RPBE//rev-vdW-DF2 run on the reaction MoO2I2* → MoO2I* + I* on Mo/Si-terminated tetragonal MoSi2(110) (remark: it probably has a faster way to split) finished: activation barrier from the adsorbed reactant = 0.11 eV, energy of the transition state relative to the gas-phase reactant = -2.36 eV
RPBE//rev-vdW-DF2 run on the reaction Co(iPr-dad)2* → Co(iPr-dad)* + iPr-dad* on Si-terminated CoSi2(111) precovered with 2.0 N(CH3)2 per nm², 1.49 nm² cell, iPr-dad: 1,4-diisopropyl-1,4-diazabutadiene (remark: the barrier may be too high, as the path starts above the reactants' lowest state; DFT didn't follow the whole path; the reactant is unbound in this method, so this means little) finished: activation barrier from the adsorbed reactant = 3.54 eV
optB88-vdW//rev-vdW-DF2 run on bond-breaking step HCOOH* → HCO* + OH* on Ir(111) with a pre-adsorbed (EtCp) layer of 1.9 nm⁻², 1.61 nm² cell (remark: the same calculation in rev-vdW-DF2 missed its lab check on clean surfaces' barriers) finished: activation barrier from the adsorbed reactant = 0.35 eV, reverse activation barrier from the separately adsorbed products = 0.31 eV
rev-vdW-DF2 run on dissociative loss of Cl from Al(CH₃CH(CH₂)CH₃)2Cl* to Al(CH₃CH(CH₂)CH₃)2* + Cl* on Al/Cu-terminated η2-CuAl(001), with b < c < a (remark: this method missed its lab check) finished: activation barrier from the adsorbed reactant = 0.50 eV, energy of the transition state relative to the gas-phase reactant = -1.46 eV
r²SCAN+rVV10//rev-vdW-DF2 run on CH₃C(O)CHC(CH₂)O* → CH₃CCHC(CH₂)O* + O* step on a θ-CuAl₂(101) slab with mixed Al/Cu termination (remark: the same calculation in rev-vdW-DF2 missed its lab check) finished: activation barrier from the adsorbed reactant = 0.48 eV
RPBE//rev-vdW-DF2 run on reaction Rh(Cp)* → Rh(cyclo[CCHCHCHCH])* + H* on Rh(100) finished: activation barrier from the adsorbed reactant = 1.46 eV
r²SCAN+rVV10//rev-vdW-DF2 run on reaction cyclo[CH2CHCHCHCHCH]* → C6H6* + H* on Al/Ru-terminated RuAl(110) (remark: the same calculation in rev-vdW-DF2 missed its lab check; the slab's lower magnetic state isn't used) finished: activation barrier from the adsorbed reactant = 0.65 eV
optB88-vdW//rev-vdW-DF2 run on the reaction Ru(CH2CHCHCH2)(CO)3* → Ru(CH2CHCHCH2)(CO)2* + CO* on Ru(0001) precovered with 10.1 H per nm², 1.59 nm² cell (remark: the same calculation in rev-vdW-DF2 missed its lab check on clean surfaces' barriers; a ligand is bound by another atom than usual; the search may have missed a lower arrangement of the layer) finished: activation barrier from the adsorbed reactant = 0.38 eV
rev-vdW-DF2 run on reaction Ni(acac)2* → Ni(CH3C(O)CHC(CH2)O)(acac)* + H* on Al-terminated Ni2Al3(10-11), acac: acetylacetonate (remark: this method missed its lab check) finished: activation barrier from the adsorbed reactant = 0.86 eV, energy of the transition state relative to the gas-phase reactant = -4.64 eV
r²SCAN+rVV10//rev-vdW-DF2 run on reaction Hf(CH3O)(MeCp)2(CH3)* → Hf(CH3O)(MeCp)2* + CH3* on Hf/N-terminated HfN(100) (remark: the same calculation in rev-vdW-DF2 missed its lab check; DFT didn't follow the whole path) finished: activation barrier from the adsorbed reactant = 0.76 eV, energy of the transition state relative to the gas-phase reactant = -2.09 eV
optB88-vdW//rev-vdW-DF2 run on the reaction MoH2(EtCp)2* → MoH2(cyclo[C(CHCH3)CHCHCHCH])(EtCp)* + H* on Mo(110) precovered with 9.1 H per nm², 1.75 nm² cell (remark: the same calculation in rev-vdW-DF2 missed its lab check on clean surfaces' barriers; an adsorbate's ring lies on the surface, and has nearly left its metal) finished: activation barrier from the adsorbed reactant = 0.71 eV
optB88-vdW//rev-vdW-DF2 run on reaction H2* → 2 H* on Si-terminated MnP-type RhSi(011) (axes b < a < c) precovered with 8.8 Cl per nm², 1.58 nm² cell (remark: the same calculation in rev-vdW-DF2 missed its lab check on clean surfaces' barriers) finished: activation barrier from the adsorbed reactant = 0.16 eV, reverse activation barrier from the separately adsorbed products = 0.63 eV, energy of the transition state relative to the gas-phase reactant = 0.06 eV
r²SCAN+rVV10//rev-vdW-DF2 run on cleavage of SiCl₄* into SiCl₃* + Cl* on a tetragonal WSi₂(112) slab terminated by Si and pre-covered by 9.6 CO per nm², 1.24 nm² cell (remark: the same calculation in rev-vdW-DF2 missed its lab check on clean surfaces' barriers; the surface itself rearranges; the layer rearranges into a lower form than its reference; the layer has a lower arrangement that the search missed; the barrier may be too high, as the path starts above the reactants' lowest state; counts from the reactant's rearranged layer; the top may be too high, as its layer is in a higher form than the reactant's; the search may have missed a lower arrangement of the layer; may include a further rebuilding of the surface; the layer is metastable; the barrier may be too low, as DFT didn't follow the whole path) finished: activation barrier from the adsorbed reactant = 2.00 eV
optB88-vdW//rev-vdW-DF2 run on dissociation of adsorbed Ta(CH₃O)₂(NH₂) to adsorbed Ta(CH₃O)(NH₂) and CH₃O on N-terminated ε-TaN(101̄1) (remark: the same calculation in rev-vdW-DF2 missed its lab check) finished: activation barrier from the adsorbed reactant = 0.52 eV
r²SCAN+rVV10//rev-vdW-DF2 run on MoF₆* → MoF₅* + F* step on Si-terminated Mo₃Si(110) at a CH₃ precoverage of 5.9 nm⁻², 1.35 nm² cell (remark: the same calculation in rev-vdW-DF2 missed its lab check on clean surfaces' barriers; the layer rearranges into a higher form than its reference, and a lower one may exist; DFT didn't follow the whole path) finished: activation barrier from the adsorbed reactant = 0.86 eV, energy of the transition state less that on the clean surface, both relative to the gas = 0.07 eV
RPBE//rev-vdW-DF2 run on the reaction Zr(CH3)* → Zr(CH2)* + H* on Al-terminated D023-ZrAl3(110) (remark: the barrier may be too low, as DFT didn't follow the whole path) finished: activation barrier from the adsorbed reactant = 1.12 eV
optB88-vdW//rev-vdW-DF2 run on the reaction AlH* → Al* + H* on Al-terminated NiAl(100) (remark: the same calculation in rev-vdW-DF2 missed its lab check) finished: activation barrier from the adsorbed reactant = 0.46 eV
r²SCAN+rVV10//rev-vdW-DF2 run on the reaction SiH3Cl* → SiH3* + Cl* on Si-terminated NiSi2(111) precovered with 15.6 Ni per nm², 1.15 nm² cell (remark: the same calculation in rev-vdW-DF2 missed its lab check on clean surfaces' barriers) finished: activation barrier from the adsorbed reactant = 0.31 eV, reverse activation barrier from the separately adsorbed products = 0.55 eV, energy of the transition state relative to the gas-phase reactant = -1.87 eV
optB88-vdW//rev-vdW-DF2 run on reaction Ti(C6H6)2* → Ti(cyclo[CCHCHCHCHCH])(C6H6)* + H* on Si/Ti-terminated C54-TiSi2(131) (axes a < b < c) (remark: the same calculation in rev-vdW-DF2 missed its lab check; the barrier may be too low, as DFT didn't follow the whole path) finished: activation barrier from the adsorbed reactant = 0.59 eV, energy of the transition state relative to the gas-phase reactant = -0.90 eV
rev-vdW-DF2 run on elementary step Ni(CH₂CHCH₂)₂* → Ni(CH₂CHCH₂)(CH₂CHCH)* + H* on NiSi(111) (Ni/Si termination) precovered with 2.6 H nm⁻², 1.16 nm² cell (remark: this method missed its lab check on clean surfaces' barriers; the layer rearranges into a higher form than its reference, and a lower one may exist) finished: activation barrier from the adsorbed reactant = 0.88 eV, energy of the transition state relative to the gas-phase reactant = -1.44 eV
optB88-vdW//rev-vdW-DF2 run on the reaction SiClOCH3* → SiOCH3* + Cl* on Si-terminated HfSi(210) (axes b < c < a) (remark: the same calculation in rev-vdW-DF2 missed its lab check) finished: activation barrier from the adsorbed reactant = 0.03 eV
rev-vdW-DF2 run on HCl* dissociation to Cl* + H* on Cl-precovered (9.2 nm⁻²) Si-terminated TaSi₂(101̄2), 1.53 nm² cell (remark: this method missed its lab check on clean surfaces' barriers; the surface itself rearranges; the layer has a lower arrangement that the search missed; the layer rearranges into a higher form than its reference, and a lower one may exist; may include a further rebuilding of the surface; the layer is metastable) finished: activation barrier from the adsorbed reactant = 1.25 eV
rev-vdW-DF2 run on SiHCl₃* → SiCl₃* + H* on Ru/Si-terminated CsCl-type RuSi(110) with 14.4 Si/nm² preadsorbed, 0.97 nm² cell (remark: this method missed its lab check on clean surfaces' barriers) finished: activation barrier from the adsorbed reactant = 0.77 eV, energy of the transition state relative to the gas-phase reactant = 0.36 eV